Formula  Space group  Case  Functional  Result
Hf<sub>2</sub>ZrFe<sub>4</sub>Ge<sub>4</sub>  C2/m, No. 12  Hf<sub>Ge</sub><sup>×</sup> (6-fold site), 33-atom cell  r²SCAN  average outward displacement of the defect's nearest neighbors 0.089 Å
La6Ga2NO  Fm-3m  neutral La vacancy, 30-atom cell  r²SCAN  average outward displacement of the defect's nearest neighbors 0.232 Å; maximum displacement of a host atom from its unrelaxed position 0.849 Å
YRhInGa4  P4/mmm  neutral Y vacancy, 28-atom cell  r²SCAN  average outward displacement of the defect's nearest neighbors -0.082 Å; maximum displacement of a host atom from its unrelaxed position 0.228 Å
Hf<sub>3</sub>Nb<sub>4</sub>C<sub>2</sub>N<sub>5</sub>  Cm, No. 8  V<sub>N</sub><sup>×</sup> (site 3 of 5), 42-atom cell  r²SCAN  average outward displacement of the defect's nearest neighbors 0.017 Å; maximum displacement of a host atom from its unrelaxed position 0.099 Å
ZrAuZn<sub>4</sub>  P6/mmm, No. 191  V<sub>Zr</sub><sup>×</sup>, 36-atom cell  r²SCAN  average outward displacement of the defect's nearest neighbors -0.078 Å; maximum displacement of a host atom from its unrelaxed position 0.089 Å
WMo5C3  Cm  neutral W vacancy, 36-atom cell  r²SCAN  average outward displacement of the defect's nearest neighbors -0.042 Å; maximum displacement of a host atom from its unrelaxed position 0.080 Å
In<sub>2</sub>Ga<sub>2</sub>P<sub>3</sub>Sb  P1, No. 1  In<sub>P</sub><sup>×</sup> (next to 1 Ga and 3 In), 32-atom cell  r²SCAN  average outward displacement of the defect's nearest neighbors 0.152 Å; maximum displacement of a host atom from its unrelaxed position 0.265 Å
ZrTiSi<sub>2</sub>Se<sub>2</sub>  P4mm, No. 99  Se<sub>Si</sub><sup>×</sup>, 24-atom cell  r²SCAN  average outward displacement of the defect's nearest neighbors 0.045 Å; maximum displacement of a host atom from its unrelaxed position 0.097 Å
Fe<sub>3</sub>Ga  Pm-3n, No. 223  Fe<sub>Ga</sub><sup>×</sup>, 32-atom cell  r²SCAN  average outward displacement of the defect's nearest neighbors -0.024 Å; maximum displacement of a host atom from its unrelaxed position 0.025 Å
Nb10Ga3Sn3  P1  neutral Nb vacancy (next to 1 Ga, 2 Nb and 3 Sn), 32-atom cell  r²SCAN  average outward displacement of the defect's nearest neighbors -0.128 Å; maximum displacement of a host atom from its unrelaxed position 0.160 Å
HfAgZn<sub>14</sub>  Amm2, No. 38  V<sub>Zn</sub><sup>×</sup> (next to 14 Zn), 32-atom cell  r²SCAN  average outward displacement of the defect's nearest neighbors -0.042 Å; maximum displacement of a host atom from its unrelaxed position 0.095 Å
MnPtCu<sub>2</sub>  P4/mmm, No. 123  V<sub>Pt</sub><sup>×</sup>, 32-atom cell  GGA-PBEsol  average outward displacement of the defect's nearest neighbors -0.037 Å; maximum displacement of a host atom from its unrelaxed position 0.061 Å
BaRu<sub>2</sub>Ge<sub>2</sub>  Fddd, No. 70  Ru<sub>Ge</sub><sup>×</sup>, 30-atom cell  r²SCAN  average outward displacement of the defect's nearest neighbors -0.042 Å; maximum displacement of a host atom from its unrelaxed position 0.101 Å
NbCo<sub>9</sub>Al<sub>2</sub>  P4/mmm, No. 123  Nb<sub>Al</sub><sup>×</sup>, 48-atom cell  GGA-PBEsol  average outward displacement of the defect's nearest neighbors 0.047 Å; maximum displacement of a host atom from its unrelaxed position 0.063 Å
ScFe<sub>5</sub>Ga<sub>7</sub>  Imm2, No. 44  Fe<sub>Ga</sub><sup>×</sup> (next to 5 Fe, 5 Ga and 2 Sc), 26-atom cell  r²SCAN  average outward displacement of the defect's nearest neighbors -0.047 Å; maximum displacement of a host atom from its unrelaxed position 0.224 Å
Ti3InN2  P63/mmc  neutral N vacancy, 48-atom cell  r²SCAN  average outward displacement of the defect's nearest neighbors 0.050 Å; maximum displacement of a host atom from its unrelaxed position 0.064 Å
Ge<sub>6</sub>S<sub>3</sub>Se<sub>2</sub>Te  Cm, No. 8  S<sub>Se</sub><sup>×</sup> (site 2 of 2), 36-atom cell  GGA-PBEsol  average outward displacement of the defect's nearest neighbors -0.051 Å; maximum displacement of a host atom from its unrelaxed position 0.088 Å
Cd<sub>3</sub>Hg<sub>3</sub>S<sub>4</sub>Se<sub>2</sub>  P3m1, No. 156  V<sub>Cd</sub><sup>×</sup> (next to 3 S and 1 Se), 36-atom cell  r²SCAN  average outward displacement of the defect's nearest neighbors -0.095 Å; maximum displacement of a host atom from its unrelaxed position 0.269 Å
HfZr<sub>4</sub>Ag  P4/mmm, No. 123  V<sub>Hf</sub><sup>×</sup>, 24-atom cell  r²SCAN  average outward displacement of the defect's nearest neighbors -0.019 Å; maximum displacement of a host atom from its unrelaxed position 0.062 Å
ZrMo<sub>2</sub>N<sub>3</sub>  P6<sub>3</sub>/mcm, No. 193  V<sub>Mo</sub><sup>×</sup>, 36-atom cell  r²SCAN  average outward displacement of the defect's nearest neighbors 0.084 Å; maximum displacement of a host atom from its unrelaxed position 0.163 Å
HfTaB<sub>4</sub>  P6/mmm, No. 191  Hf<sub>Ta</sub><sup>×</sup>, 54-atom cell  r²SCAN  average outward displacement of the defect's nearest neighbors 0.010 Å; maximum displacement of a host atom from its unrelaxed position 0.011 Å
W<sub>3</sub>MoSe<sub>4</sub>Te<sub>4</sub>  P-6m2, No. 187  Se<sub>Mo</sub><sup>×</sup>, 48-atom cell  r2SCAN+rVV10  average outward displacement of the defect's nearest neighbors 0.113 Å; maximum displacement of a host atom from its unrelaxed position 0.162 Å
Tl2PdClBr3  Amm2  neutral Cl-on-Tl antisite, 28-atom cell  r²SCAN  average outward displacement of the defect's nearest neighbors -0.020 Å; maximum displacement of a host atom from its unrelaxed position 0.480 Å
HfAuAg  I4mm, No. 107  V<sub>Au</sub><sup>×</sup>, 27-atom cell  r²SCAN  average outward displacement of the defect's nearest neighbors -0.043 Å; maximum displacement of a host atom from its unrelaxed position 0.089 Å